Simulation summary

* In2Tl3Cl2Br3 in Cm, no. 8, -1.2% biaxial strain parallel to (001): GGA-PBEsol (remark: without LO-TO splitting) top zone-centre optical mode 130 1/cm
* stannite Cu2ZnGeS4 in I-42m, +1.6% uniaxial strain along [001]: r²SCAN (remark: without LO-TO splitting) top zone-centre optical mode 371 1/cm
* chalcopyrite-type zinc tin phosphide, under uniaxial strain of +3% in the [110] direction: r²SCAN (remark: without LO-TO splitting) top zone-centre optical mode 350 1/cm
* SnIn2CaO6 in R3, no. 146, +0.75% biaxial strain parallel to (10-10): GGA-PBEsol (remark: without LO-TO splitting) top zone-centre optical mode 587 1/cm
* GaRuZr in P-62m, no. 189: PET-OMat-S (machine-learned potential) (remark: without LO-TO splitting) top zone-centre optical mode 267 1/cm
* ZrHf4S9Te in P3m1, no. 156: rVV10 (remark: without LO-TO splitting) top zone-centre optical mode 329 1/cm
* InB6P7 in Imm2, no. 44: MACE-MPA-0 (machine-learned potential) (remark: without LO-TO splitting) top zone-centre optical mode 545 1/cm
* GaB2N2P in I-4m2, no. 119, +2.4% biaxial strain parallel to (001): GGA-PBEsol (remark: without LO-TO splitting) top zone-centre optical mode 895 1/cm
* SnIn2Rh2 in P-3m1, no. 164, -3% biaxial strain parallel to (0001): r²SCAN (remark: without LO-TO splitting) top zone-centre optical mode 223 1/cm
* Zn7HgS6Te2 in P3m1, no. 156: PET-OMat-S+D3(BJ) (machine-learned potential) (remark: without LO-TO splitting) top zone-centre optical mode 337 1/cm
* dimolybdenum carbide in P-3m1, no. 164: PET-MAD-S 1.6 (machine-learned potential) (remark: without LO-TO splitting) top zone-centre optical mode 612 1/cm
* CdCaOS in P63mc, no. 186, at the lattice parameters of CaCdOSe: HSE (remark: without LO-TO splitting) top zone-centre optical mode 522 1/cm
* PbSnHf4As6 in I-42m, no. 121, -0.8% biaxial strain parallel to (100): GGA-PBEsol (remark: without LO-TO splitting) top zone-centre optical mode 248 1/cm
* AuKRbAs in P21/m, no. 11, at the lattice parameters of RbKAgAs: r²SCAN (remark: without LO-TO splitting) top zone-centre optical mode 203 1/cm
* VLa2MgO6 in R-3, no. 148: r²SCAN (remark: without LO-TO splitting) top zone-centre optical mode 728 1/cm
* FeTa5 in P4/mmm, no. 123, +1.2% biaxial strain parallel to (100): r²SCAN (remark: without LO-TO splitting) top zone-centre optical mode 225 1/cm
* In4SnTe7 in P-3m1, no. 164, at the lattice parameters of SnSb4Te7: rVV10 (remark: without LO-TO splitting) top zone-centre optical mode 136 1/cm
* PdCa4 in Pm-3m, no. 221: r²SCAN (remark: without LO-TO splitting) top zone-centre optical mode 205 1/cm
* AuLiIn2O4 in P-6m2, at 4 GPa: r²SCAN (remark: without LO-TO splitting) top zone-centre optical mode 917 1/cm
* Ga5AlP4Sb2 in Pmm2, +1.5% biaxial strain in the (001) plane, other dimensions held: r²SCAN (remark: without LO-TO splitting) top zone-centre optical mode 397 1/cm
* Pb3ZnSTe3 in Amm2: GGA-PBEsol (remark: without LO-TO splitting) top zone-centre optical mode 218 1/cm
* CuAu3Hf2 in P4mm, no. 99: MACE-MPA-0 (machine-learned potential) (remark: without LO-TO splitting) top zone-centre optical mode 176 1/cm
* RhCo4 in I4/m, no. 87, -1% biaxial strain parallel to (001): r²SCAN (remark: without LO-TO splitting) top zone-centre optical mode 253 1/cm
* Sc6As2PSe3 in C2/m, no. 12, under uniaxial strain of -1.2% in the [100] direction: PET-OMat-S (machine-learned potential) (remark: without LO-TO splitting) top zone-centre optical mode 311 1/cm